{"compound": "Ca-terminated CaZrO₃(010) (orthorhombic perovskite structure) with a Bi(0001) overlayer", "method": "r2SCAN+rVV10", "interfacial distance [angstrom]": 2.55}
{"compound": "fcc Co(100)/tetragonal YSi₂(001) interface", "method": "r2SCAN+rVV10", "ideal work of separation (W_sep) [J/m²]": 3.35, "d_min (film–substrate) [angstrom]": 2.19, "contact potential difference [eV]": -0.0599}
{"compound": "C15 YPt₂(111)/orthorhombic PbO(100) interface", "method": "r2SCAN+rVV10", "remark": "this method failed a lab check: work of separation", "ideal work of separation (W_sep) [J/m²]": 0.974}
{"compound": "C15 ScNi₂(111)/trigonal GaPO₄(0001) interface", "method": "r2SCAN+rVV10", "d_min (film–substrate) [angstrom]": 2.07, "interface dipole Δ [eV]": -2.56}
{"compound": "MAX-phase V₂GaC(0001)/hexagonal Mg(10-10) interface", "method": "r2SCAN+rVV10", "ideal work of separation (W_sep) [J/m²]": 2.55, "d_min (film–substrate) [angstrom]": 2.63, "contact potential difference [eV]": 1.14}
{"compound": "cubic CaS(100)/cubic BAs(110) interface", "method": "r2SCAN+rVV10", "ideal work of separation (W_sep) [J/m²]": 0.334, "d_min (film–substrate) [angstrom]": 2.00, "interface dipole Δ [eV]": -1.13}
{"compound": "hexagonal SrIn₂P₂(0001)/hexagonal MoTe₂(0001) interface", "method": "r2SCAN+rVV10", "ideal work of separation (W_sep) [J/m²]": 0.761, "d_min (film–substrate) [angstrom]": 3.01, "interface dipole Δ [eV]": -0.0498}
{"compound": "P63/mmc Re(10-10) on I41/a CaWO4(001)", "method": "r2SCAN+rVV10", "remark": "this method failed a lab check: work of separation", "ideal work of separation (W_sep) [J/m²]": 1.22}
{"compound": "MAX-phase Ti₂AlN(0001)/InSe(0001) [P-6m2] interface", "method": "r2SCAN+rVV10", "d_min (film–substrate) [angstrom]": 2.45, "interface dipole Δ [eV]": -0.238}
{"compound": "fcc Cu(111)/hexagonal Sr(0001) interface", "method": "r2SCAN+rVV10", "ideal work of separation (W_sep) [J/m²]": 2.05, "d_min (film–substrate) [angstrom]": 2.77, "contact potential difference [eV]": 2.24}
{"compound": "cubic ErSb(100)/cubic TaC(100) interface", "method": "r2SCAN+rVV10", "ideal work of separation (W_sep) [J/m²]": 1.27, "d_min (film–substrate) [angstrom]": 2.59, "contact potential difference [eV]": 0.524}
{"compound": "rhombohedral As(0001)/monoclinic TaAs₂(100) interface, lattice match 3", "method": "r2SCAN+rVV10", "ideal work of separation (W_sep) [J/m²]": 1.17, "d_min (film–substrate) [angstrom]": 2.53, "contact potential difference [eV]": -0.212}